PBE+rVV10L gives Ti3InN4 (Pm-3m) an electronic DOS in a window of about ±0.2 eV centered on the Fermi energy of 0.492 states/eV per atom, a Young's modulus (Voigt–Reuss–Hill average) of 338.9 GPa, a c11 of 426.8 GPa, a c12 of 154.3 GPa and a c44 of 131.7 GPa.